Calculated properties

Calculations on cubic Rb₂Pb₂Te₃ (No. 199) with HSE06 yield a computed direct gap Eg^dir of 1.93 eV and a computed band gap including spin-orbit coupling of 1.18 eV.

With r2SCAN, we obtain for rhombohedral Ti₁₅WS₃₂ (No. 166) a shear modulus μ of 34 GPa and a Young's modulus E of 85 GPa.

Calculations on tetragonal CoPdSi (No. 129) with revTPSS (remark: the magnetic order is undecided) yield a maximum on-site magnetic moment of 0.20 μB, a net magnetization of 0.06 T, a magnitude of the spin polarisation P at the Fermi energy of 25 % and a min(E_non-FM) − EFM of 0.0 meV per magnetic atom.

With the study of a defect (r2SCAN, against HSE06's band edges), we obtain for Si incorporated on the P sublattice in wurtzite InP a defect formation energy for a midgap Fermi level, minimized over the allowed atomic chemical potentials of 0.98 eV.